First-principles data

Compound; Symmetry; Theory; Remark; Result
WLa3O7; P2_1/m; r2SCAN+U; the crystal is unstable; ΔE for O2 release 6.74 eV per molecule
WAs2O7; P1; r2SCAN+U; the crystal is unstable; ΔE for O2 release 0.83 eV per molecule
IrKO4; I4_1/a; r2SCAN; the crystal is unstable; ΔE for O2 release -1.17 eV per molecule
Ir2La5O12; C2/m; r2SCAN; -; "ΔE for O2 release 3.26 eV per molecule; relative mass loss Δm/m0 for the first O2 release step 5.7 %"
WFe5Sr9O21; Cm; r2SCAN+U; the crystal is unstable; ΔE for O2 release 1.54 eV per molecule
IrNiBa2O6; P-6m2; r2SCAN+U; the crystal is unstable; ΔE for O2 release 2.75 eV per molecule
WBiCsO6; Imma; r2SCAN+U; the crystal is unstable; ΔE for O2 release -0.32 eV per molecule
IrNiLa2O6; P2_1/c; r2SCAN+U; -; "ΔE for O2 release 3.54 eV per molecule; relative mass loss Δm/m0 for the first O2 release step 1.3 %"
K2BiPaO6; Pm-3m; r2SCAN; the crystal is unstable; ΔE for O2 release 0.69 eV per molecule
WFe2CuSr6O14; C2; r2SCAN+U; the crystal is unstable; ΔE for O2 release -0.93 eV per molecule
Ti24Nb2O53; C2; r2SCAN+U; the crystal is unstable; ΔE for O2 release -9.60 eV per molecule
Ba2NiNbO6; R-3m; r2SCAN+U; the crystal is unstable; ΔE for O2 release 0.72 eV per molecule
W2Bi7YTe2O24; P1; r2SCAN+U; the crystal is unstable; ΔE for O2 release -3.07 eV per molecule
CoRb2Te3O12; P-1; r2SCAN+U; -; "ΔE for O2 release 1.14 eV per molecule; relative mass loss Δm/m0 for the first O2 release step 2.7 %"
Ta4Ti6Hg4O25; C2; r2SCAN+U; the crystal is unstable; ΔE for O2 release 1.43 eV per molecule
Ni4Cu3NdO12; Immm; r2SCAN; the crystal is unstable; ΔE for O2 release -2.95 eV per molecule